DFT-r2SCAN run on Ba2Ag4Zn3Sn (P-4m2) finished: Ba 5d PDOS at EF (states/eV/Ba atom) = 0.70, Ag 4d PDOS at EF (states/eV/Ag atom) = 0.038, Zn 3d PDOS at EF (states/eV/Zn atom) = 0.005, Sn 5s PDOS at EF (states/eV/Sn atom) = 0.027, Sn 5p PDOS at EF (states/eV/Sn atom) = 0.65
DFT-r2SCAN run on VMn6Ge (P4/mmm) finished: V 3d PDOS at EF (states/eV/V atom) = 0.47, Mn 3d PDOS at EF (states/eV/Mn atom) = 0.67, Ge 4s PDOS at EF (states/eV/Ge atom) = 0.032, Ge 4p PDOS at EF (states/eV/Ge atom) = 0.17
DFT-r2SCAN run on Ga6 In1 (P4/nbm) finished: In 5s PDOS at EF (states/eV/In atom) = 0.23, In 5p PDOS at EF (states/eV/In atom) = 0.16, Ga 4s PDOS at EF (states/eV/Ga atom) = 0.080, Ga 4p PDOS at EF (states/eV/Ga atom) = 0.35
DFT-r2SCAN run on In2 S1 Ti6 (P-62m) finished: Ti 3d PDOS at EF (states/eV/Ti atom) = 0.87, In 5s PDOS at EF (states/eV/In atom) = 0.012, In 5p PDOS at EF (states/eV/In atom) = 0.17, S 3p PDOS at EF (states/eV/S atom) = 0.016
DFT-r2SCAN run on Au3 Cu1 In3 Pd2 (P-62m) finished: Pd 4d PDOS at EF (states/eV/Pd atom) = 0.20, Cu 3d PDOS at EF (states/eV/Cu atom) = 0.071, Au 5d PDOS at EF (states/eV/Au atom) = 0.082, In 5s PDOS at EF (states/eV/In atom) = 0.088, In 5p PDOS at EF (states/eV/In atom) = 0.29
DFT-r2SCAN run on CaCuSb (P-6m2) finished: Ca 3d PDOS at EF (states/eV/Ca atom) = 0.20, Cu 3d PDOS at EF (states/eV/Cu atom) = 0.020, Sb 5s PDOS at EF (states/eV/Sb atom) = 0.001, Sb 5p PDOS at EF (states/eV/Sb atom) = 0.059
DFT-r2SCAN run on Dy1 Pd1 Zn1 (P-62m) finished: Dy 5d PDOS at EF (states/eV/Dy atom) = 1.12, Pd 4d PDOS at EF (states/eV/Pd atom) = 0.16, Zn 3d PDOS at EF (states/eV/Zn atom) = 0.008
DFT-r2SCAN run on CaYGa (Pnma) finished: Ca 3d PDOS at EF (states/eV/Ca atom) = 0.060, Y 4d PDOS at EF (states/eV/Y atom) = 0.11, Ga 4s PDOS at EF (states/eV/Ga atom) = 0.001, Ga 4p PDOS at EF (states/eV/Ga atom) = 0.046